Calculated properties

## α-GeSe (Pnma, No. 62)
rev-vdW-DF2 results
electron band mass: 0.22 m0

## In3Al2ScN6 (C2/m, No. 12)
DFT (PBEsol) results
electron band mass: 0.20 m0

## YGaO3 (R-3c)
revPBE results
electron band mass: 0.49 m0

## Na2Li2TaNb3O12 (R3)
DFT (PBEsol) results
electron band mass: 1.19 m0

## NaLiSe (F-43m)
DFT-LDA results
electron band mass: 0.25 m0

## InNa5Se2S2 (P2_1, No. 4)
DFT (PBEsol) results
electron band mass: 0.23 m0

## 2H-MoTe2 (P63/mmc), sheet, 1 layer
vdW-DF-cx results
electron band mass: 0.57 m0

## TiZrCa2O6 (Fm-3m, No. 225)
r2SCAN meta-GGA results
electron band mass: 0.62 m0